orthorhombic Y₂Ir₂In (#71), -1.5% biaxial strain in the (100) plane
functional: PBEsol
remark: without LO-TO splitting
top zone-centre optical mode: 197 cm-1

TiTa3Si2 (Fmm2)
functional: LDA
electronic DOS in a window of about ±0.2 eV centered on the Fermi energy: 0.628 states/eV per atom